DFT results

1. BeMgRb2F6 (space group Fm-3m): r2SCAN calculated density 4.38 g/cm3, signed distance to the hull of all other phases (positive above) 193 meV per atom, E_coh 4.50 eV/atom
2. TiFeO3 (space group C2/c): r2SCAN+U calculated density 4.62 g/cm3; vs measured: TiFeO3 (ilmenite, R-3): density 4.7 g/cm³ (specific gravity)
3. BiSeCl (space group Pnma): PBE calculated density 5.59 g/cm3, signed distance to the hull of all other phases (positive above) 19 meV per atom, E_coh 2.87 eV/atom
4. NdPt3Si2 (space group Imma): PBEsol calculated density 12.79 g/cm3, N(EF) 0.52 per eV per atom
5. FeO (space group P-1): r2SCAN+U calculated density 5.60 g/cm3, signed distance to the hull of all other phases (positive above) 48 meV per atom, N(EF) 0.12 per eV per atom; vs measured: FeO (wustite, Fm-3m): density 5.956 g/cm³ (X-ray density from cell volume, diffraction)
6. Ba2Ca(PO4)2 (space group C2/m): r2SCAN calculated density 3.90 g/cm3, signed distance to the hull of all other phases (positive above) 49 meV per atom, E_coh 5.84 eV/atom
7. half-Heusler SnCoV (space group F-43m): r2SCAN calculated density 7.94 g/cm3, signed distance to the hull of all other phases (positive above) 11 meV per atom, E_coh 4.31 eV/atom
8. VFeLa2O6 (space group P-1): r2SCAN+U calculated density 6.54 g/cm3, signed distance to the hull of all other phases (positive above) 24 meV per atom
9. Fe11NaO16 (space group Cm): r2SCAN+U calculated density 4.82 g/cm3, signed distance to the hull of all other phases (positive above) 36 meV per atom
10. ThP2Se6 (space group P42/m): r2SCAN+D4 calculated density 4.84 g/cm3, signed distance to the hull of all other phases (positive above) -43 meV per atom
11. Pb3B4O6F6 (space group P1): PBEsol calculated density 6.24 g/cm3
12. Ni2SnF6 (space group P-31m): r2SCAN+rVV10 calculated density 4.79 g/cm3, signed distance to the hull of all other phases (positive above) 57 meV per atom, E_coh 4.34 eV/atom
13. VTa2N3 (space group P-62m): r2SCAN calculated density 12.48 g/cm3, signed distance to the hull of all other phases (positive above) 56 meV per atom, E_coh 7.13 eV/atom, N(EF) 0.04 per eV per atom
14. AcLaSeS2 (space group Pnma): r2SCAN+D4 calculated density 6.21 g/cm3, signed distance to the hull of all other phases (positive above) -9 meV per atom
15. BaBi2 (space group P21/m): r2SCAN+rVV10 calculated density 8.22 g/cm3, signed distance to the hull of all other phases (positive above) -19 meV per atom, E_coh 3.26 eV/atom, N(EF) 0.12 per eV per atom
16. Nb3C (space group R-3c), no spin: r2SCAN calculated density 7.86 g/cm3, E_coh 7.01 eV/atom, N(EF) 0.99 per eV per atom
17. K4MnMo3O12 (space group P-1): r2SCAN+U calculated density 3.25 g/cm3, signed distance to the hull of all other phases (positive above) -3 meV per atom
18. monoclinic WFeSr2O6: r2SCAN calculated density 6.86 g/cm3, E_coh 6.00 eV/atom, N(EF) 0.19 per eV per atom
19. Al5Cu2Mn9 (space group I4/mmm): r2SCAN calculated density 5.69 g/cm3, E_coh 3.65 eV/atom, N(EF) 0.53 per eV per atom
20. TlPtHfLi (space group F-43m): r2SCAN+rVV10 calculated density 14.20 g/cm3, signed distance to the hull of all other phases (positive above) 143 meV per atom, E_coh 4.78 eV/atom
21. Ti4H (space group Pm-3m): r2SCAN calculated density 4.53 g/cm3, signed distance to the hull of all other phases (positive above) 81 meV per atom, E_coh 4.30 eV/atom, N(EF) 1.26 per eV per atom
22. ReNbLa2N6 (space group Pc): r2SCAN+rVV10 calculated density 8.19 g/cm3, signed distance to the hull of all other phases (positive above) 5 meV per atom, E_coh 6.42 eV/atom
23. MgPH2Cl (space group Pmm2): r2SCAN calculated density 1.55 g/cm3, E_coh 2.98 eV/atom
24. SnCs4SeCl4 (space group C2/m): r2SCAN+rVV10 calculated density 3.99 g/cm3, signed distance to the hull of all other phases (positive above) 93 meV per atom, E_coh 3.33 eV/atom
25. Tl3La5Br (space group P63/mcm): PBE calculated density 7.90 g/cm3, signed distance to the hull of all other phases (positive above) -26 meV per atom, E_coh 3.81 eV/atom, N(EF) 1.14 per eV per atom
26. FeO2 (space group P42/mnm): r2SCAN+U calculated density 4.81 g/cm3, signed distance to the hull of all other phases (positive above) 144 meV per atom
27. Na2GeSe3 (space group Cc): r2SCAN+rVV10 calculated density 3.57 g/cm3, signed distance to the hull of all other phases (positive above) 56 meV per atom, E_coh 3.24 eV/atom; vs measured: Na2GeSe3 (monoclinic, second modification): density 3.76 g/cm³ (directly measured)
28. Y4N3 (space group Pm-3m): r2SCAN calculated density 5.62 g/cm3, E_coh 5.99 eV/atom, N(EF) 0.36 per eV per atom
29. TlNi3O6 (space group C2/m): r2SCAN+U calculated density 6.73 g/cm3
30. Ti3MnN4 (space group Pm-3m): r2SCAN calculated density 5.60 g/cm3, E_coh 6.16 eV/atom, N(EF) 0.38 per eV per atom
31. Pb2InTaO6 (space group P21/c): r2SCAN calculated density 9.64 g/cm3, signed distance to the hull of all other phases (positive above) 29 meV per atom, E_coh 5.38 eV/atom
32. Ga4Np (space group Imma): r2SCAN calculated density 9.05 g/cm3, E_coh 3.52 eV/atom